Ba7PtAu4 (Cm) by DFT (r2SCAN) -> Drude plasma energy ħΩ_p 1.94 eV, root-mean-square Fermi velocity 3.01 ×10⁵ m/s, ρλ 42.5 ×10⁻¹⁶ Ω m², min. plasma freq. 1.64 eV, Drude plasma energy (maximum over directions) 2.30 eV, electrical resistivity times electron mean free path (ρ·λ) for transport along the best axis 31.5 ×10⁻¹⁶ Ω m²
C₁₈H₂₆K₂N₂O₄S₄ (P-1, #2) by r2SCAN+rVV10 -> number of electrons in occupied 3p states per K atom 6.0, band center ε_3p − E_VBM of occupied K states -12.63 eV, number of electrons in occupied 2p states per C atom 2.8, band center ε_2p − E_VBM of occupied C states -5.62 eV, number of electrons in occupied 2p states per O atom 5.0, band center ε_2p − E_VBM of occupied O states -4.90 eV
Ir₅Mg₂B₂P (P4/mbm, #127) by DFT (r2SCAN) -> bulk elastic modulus 247 GPa
Ba2Pt4ZnIn3 (P-4m2) by DFT (r2SCAN) -> number of electrons in occupied 5p states per Ba atom 6.0, occupied Ba 5p band center relative to the Fermi level -13.57 eV, number of electrons in occupied 5d states per Pt atom 9.2, occupied Pt 5d band center relative to the Fermi level -2.94 eV, number of electrons in occupied 3d states per Zn atom 10, occupied Zn 3d band center relative to the Fermi level -7.14 eV
AgIrY₂C (P4/mmm, #123), 193Ir Mössbauer effect by DFT (r2SCAN) -> Ir Mössbauer isomer shift with respect to iridium metal 1.35 mm/s
AmCuFrS₃ (Cmcm, #63) by r2SCAN+rVV10 -> Cu 3d PDOS at E_F (states/eV/Cu atom) 0.31, Am 6d PDOS at E_F (states/eV/Am atom) 0.077, Am 5f PDOS at E_F (states/eV/Am atom) 1.13, S 3p PDOS at E_F (states/eV/S atom) 0.29
Pt₂AcLiGe₂ (P-3m1, #164) by DFT (r2SCAN) -> EFG tensor eigenvalue V_zz for Ge 5.40 ×10²¹ V/m², η_Q(Ge) 0.00, magnitude of the Ge quadrupole coupling constant 25.6 MHz, highest Ge NQR frequency 4.26 MHz
SnIr₄La₂As₃ (P-4m2, #115) by DFT (r2SCAN) -> Fermi-level DOS including spin-orbit effects 0.52 per eV per atom